Calculated properties

Q: What does r2SCAN give for Au in dilute solid solution in CoFe2Sn [F-43m]?
A: The heat of solution of Au is 0.06 eV, the heat of solution of Au at saturation is 0.35 eV and the change of volume by one atom of Au is 10.0 Å³.

Q: What does r2SCAN give for a dilute Au solute in Nb5Si3 [I4/mcm]?
A: The heat of solution of Au is -0.55 eV, the heat of solution of Au at saturation is -0.06 eV and the change of volume by one atom of Au is 5.2 Å³.

Q: What does r2SCAN give for Au in dilute solid solution in In3N2Zr7 [Cmmm]?
A: The heat of solution of Au is -1.26 eV, the heat of solution of Au at saturation is -0.13 eV and the change of volume by one atom of Au is -4.1 Å³.